Simulation summary

compound & space group & system & functional & remark & result \\
\hline
a-InGaZnO$_4$ (cooling rate 270 K/ps) & - & In atom (bonded to 6 O; 2.73 Å from the defect) at interstitial H (charge +1; as a hydroxyl; nearest metals Ga at 2.4 Å, Zn at 2.6 Å, Ga at 2.6 Å, In at 2.7 Å and In at 2.7 Å) & r2SCAN & not checked against measurements; a learned potential made the glass; without the cell's charged background, about 0.2 eV higher per unit of positive charge; with the core hole its sign may differ & initial-state In 1s binding-energy shift (relative to its element's mean in the defect-free film) 0.01 eV; initial-state In 1s binding-energy shift (relative to the same atom without the defect) 0.08 eV \\
Pca2_1 HfO$_2$ (011) slab in vacuum (6 cation layers) & - & polar direction c, 37 Å² surface cell with 1 F⁻ attached to the positive face and 1 O exchanged for F on the negative face & r2SCAN on r2SCAN+rVV10 geometries & not checked against measurements & surface energy (mean of both faces, relative to the crystal and free HF and H2O at 0 K) 1.02 J/m²; energy relative to the bulk monoclinic (P21/c) phase and free HF and H2O at 0 K 456.3 meV per cation; energy of the crystal that it was cut from relative to the bulk monoclinic (P21/c) phase 61.7 meV per cation; energy change from the bare film (per pair of charges put on the faces, taking up HF and giving off H2O, negative if favorable) -4.359 eV; vacuum level at the polarization's positive face minus that at its negative face 1.97 eV \\
tetragonal P42/nmc ZrO$_2$ with La substituting 6.25% of the cation sites and charge-compensating vacancies on 1.56% of the O sites & - & ε$_{xx}$ = ε$_{yy}$ = -2% referred to the polar phase's (111) plane, this phase's own lowest-energy orientation, one SQS realization, Zr$_{30}$La$_2$O$_{63}$ & LDA & the same calculation in r2SCAN+rVV10 missed its lab check; functionals disagree widely & mean static permittivity (at fixed strain) 78.7; static permittivity normal to the film (at fixed strain, with its fourfold axis at about 55° to the film's normal) 102.0; lowest principal static permittivity (at fixed strain) 29.0; middle principal static permittivity (at fixed strain) 72.9; highest principal static permittivity (at fixed strain) 134.1 \\
reaction Co(Cp)* + H* → Co* + CpH* on Al/Co-terminated CoAl(110) & - & - & optB88-vdW//rev-vdW-DF2 & the same calculation in rev-vdW-DF2 missed its lab check; the saddle is only one stage's, and another may be higher; the barrier may be too low, as DFT didn't follow the whole path; DFT didn't follow the whole path & activation barrier from the separately adsorbed reactants 2.00 eV \\
amorphous SiO$_2$ slab carrying 4.1 F atoms per nm² of surface & - & etch step (*O)2SiF2 + HCl(g) → (*O)SiClF2 + *OH (HCl breaking the Si-O back bond), 1.45 nm² slab cell, reaction at the Si with starting bonds of 1.56 and 1.58 Å to F and 1.60 and 1.61 Å to O, of which the 1.61 Å one is cleaved & HSE06-D3(BJ)//r2SCAN+rVV10 with a ωB97M-V cluster correction & not checked against measurements; one patch of a glass that a learned potential made; one site of one small amorphous model; the surface is metastable, as it has a lower form & adsorption energy before reaction (negative if bound) -0.30 eV; reaction energy (from the separated reactants to the product) 0.23 eV \\
a-InGaZnO (In:Ga:Zn = 2:1:2) & - & O atom (bonded to 3 In and 1 Zn at 1.95 to 2.26 Å), defect-free quenched configuration #2 & HSE06 on r2SCAN geometries & such values missed their lab check; a learned potential made the glass & quadrupole coupling C_Q of ¹⁷O 2.07 MHz \\
gas-phase reaction AgCl → Ag + Cl & - & - & ωB97M(2)//PBE0-D3(BJ) & - & bond dissociation enthalpy at 298 K 310.5 kJ/mol \\
gas-phase reaction ZnMeCl → ZnCl + Me & - & - & a collision-limit estimate on ωB97M(2)//PBE0-D3(BJ) & not checked against measurements & log10 of an upper bound on the high-pressure rate constant in s⁻¹ (200 °C) -17.4; log10 of an upper bound on the high-pressure rate constant in s⁻¹ (300 °C) -11.2; log10 of an upper bound on the high-pressure rate constant in s⁻¹ (400 °C) -6.9 \\
beta-Ga2O3 & C2/m & N on O's site, on the O site with 3 Ga neighbours at a mean 1.91 Å, net spin 0 μB at charge +3 and 1 μB at charge +2, in a metastable form at charge +3 & r2SCAN & one charge is never the lowest (negative U); a lower electronic state was found; one charge would lose its carrier to a band; the host also self-traps holes; such energies were too low in their lab check & vertical photoionization energy (hole release from charge +3) 1.09 eV \\
Au substituting for N in free-standing single-layer h-BN & - & - & rev-vdW-DF2 & - & most stable charge with Fermi level in mid gap 0.00 e \\
gaseous Cr(CO)4 & - & name: tetracarbonylchromium & r2SCAN-D4//ωB97X-D3(BJ) & - & electronic energy of the quintet relative to the singlet 0.63 eV \\
dissociative electron attachment to gas-phase CrO$_2$(NH$_2$)$_2$ forming NH$_2$⁻ and CrO$_2$(NH$_2$) & - & - & r2SCAN-D4//ωB97X-D3(BJ) & not checked against measurements; the double hybrid and the other functionals disagree; a structure keeps a stray imaginary mode & thermochemical threshold energy at 0 K 2.38 eV \\
electron-impact ion-pair formation from gas-phase Ir(O$_2$CH) giving Ir⁺ + O$_2$CH⁻ & - & - & ωB97M-V//ωB97X-D3(BJ) & not checked against measurements; a ground state's spin is unsure & thermochemical threshold energy at 0 K 8.68 eV \\
amorphous In-Zn oxide (In:Zn = 1:2) & - & Zn atom (neighbours O at 1.91, 1.92 and 1.95 Å; nearest metal In at 2.84 Å; 1.73 Å from the defect) at an O vacancy (charge +1; the missing O was bonded to 2 In and 1 Zn; nearest metals Zn at 1.7 Å, In at 1.8 Å, In at 2.3 Å, In at 3.3 Å and Zn at 3.6 Å) & r2SCAN & not checked against measurements; a learned potential made the glass; the isotropic part lacks core polarization; this form is never the stable one in HSE06 & isotropic ⁶⁷Zn hyperfine coupling 120 MHz; principal ⁶⁷Zn hyperfine value (smallest in size) 109 MHz; principal ⁶⁷Zn hyperfine value (middle in size) 113 MHz; principal ⁶⁷Zn hyperfine value (largest in size) 140 MHz \\
Hf$_{0.5}$Zr$_{0.5}$O$_2$ (polar orthorhombic, No. 29) doped with Y and Ta on 3.12% and 3.12% of the cation sites respectively & - & fully relaxed, one Hf$_{15}$Zr$_{15}$YTaO$_{64}$ SQS, uniform switching through the tetragonal P4_2/nmc structure & LDA & not checked against measurements & switching barrier 52.4 meV per formula unit; energy of the reversed state relative to the start, with the dopants left in place -1.1 meV per formula unit; spontaneous polarization (half the charge switched along c) 56.3 μC/cm² \\
Mg-Ti co-doped wurtzite Al$_{0.67}$Sc$_{0.33}$N with 2.08% Mg and 2.08% Ti on the cation sites & - & zero stress, one Al$_{30}$Sc$_{16}$TiMgN$_{48}$ SQS supercell, best unconstrained minimum-energy path found for switching 48 f.u. & r2SCAN+rVV10 & not checked against measurements & switching barrier 58.4 meV per formula unit \\
Cu(C$_3$H$_4$N$_2$)(H$_2$O)$_4$²⁺ (aq) & - & square pyramidal, doublet, ligand bound by 1 ring N, protonated at ring N; ligand, in any protonation state: imidazole & B3LYP-D4/C-PCM with no outer waters & - & O-H bond length of the most positive H 0.973 Å; zero-point energy 452.0 kJ/mol; coordination number of Cu 5 \\
the gas-phase dissociative ionization e⁻ + La(iPrCp) → La⁺ + iPrCp + 2 e⁻ & - & - & PBE0-D3(BJ)//ωB97X-D3(BJ) & not checked against measurements; a ground state's spin is unsure; an atom's spin-orbit lowering may be too small & thermochemical threshold energy at 0 K 9.52 eV \\
aqueous Si(SiH3)2F-SiH3 & - & before any attack on the bond shown by the dash & ωB97M-V/SMD//B3LYP-D4 & - & Si-Si Wiberg bond order (bond to the leaving group) 0.97; intrinsic atomic orbital charge on the central Si 0.55 e; intrinsic atomic orbital charge on the leaving Si 0.38 e; HOMO energy -9.659 eV; LUMO energy (may be a diffuse state) 0.557 eV \\
amorphous Ga-Zn oxide (Ga:Zn = 5:1) & - & O atom (bonded to 4 Ga; to 3 Ga without the defect; 3.47 Å from the defect) at an O vacancy holding one H (charge -1; as H on metal; the missing O was bonded to 3 Ga; nearest metals Ga at 1.5 Å, Ga at 1.7 Å, Ga at 2.1 Å, Ga at 3.2 Å and Ga at 3.4 Å) & r2SCAN & not checked against measurements; a learned potential made the glass; metals trap two of the electrons, and in HSE06 such forms are almost never as stable as charge +1; without the cell's charged background, about 0.2 eV higher per unit of positive charge; with the core hole its sign may differ & initial-state O 1s binding-energy shift (relative to its element's mean in the defect-free film) 0.00 eV; initial-state O 1s binding-energy shift (relative to the same atom without the defect) 0.21 eV \\
gaseous MnMe(CO)4⁺ & - & quartet, cation of: tetracarbonyl(methyl)manganese & ωB97X-D3(BJ) & a ground state's spin is unsure & shortest Mn-C distance (center to ligand) 2.025 Å; longest Mn-C distance (center to ligand) 2.238 Å; smallest C-Mn-C angle 86 degrees; largest C-Mn-C angle 179 degrees \\
reaction Ru(PhEt)(chd)* + O* → Ru(cyclo[C(CHCH3)CHCHCHCHCH])(chd)* + OH* on Ru(10-11) & - & PhEt: ethylbenzene, chd: 1,3-cyclohexadiene & r2SCAN+rVV10//rev-vdW-DF2 & this method puts whole depositions too far uphill & reaction energy (each species adsorbed separately) -3.23 eV \\
(2×1)-reconstructed Si(100) carrying one F on every dimer atom & - & etch step F2(g) → F (on a further Si) + F (on its neighbour Ge and a further Si), with the surface's Ge-Si parted (the first reaction of F2 near the Si-Ge back bond of (*Ge)2SiF2; once the site has reacted with 1 F2; Ge in place of two of the site's Si neighbours), surface unit cell of 1.18 nm² & r2SCAN+rVV10 & this method missed its lab check on barriers; another bond may react more easily; the saddle may be that of another motion & activation barrier (from the adsorbed state) 0.03 eV; transition-state energy (relative to the separated reactants) -0.15 eV; reverse barrier 5.58 eV; overall barrier (largest rise from any state to a later one) 0.03 eV \\
the reaction SiF2I* → SiF2* + I* on Si-terminated C49-TiSi2(021) (axes a < c < b) & - & - & optB88-vdW//rev-vdW-DF2 & the same calculation in rev-vdW-DF2 missed its lab check; a pose with a barely broken bond is lower; the surface itself rearranges; an earlier saddle may be higher & activation barrier from the adsorbed reactant 0.12 eV \\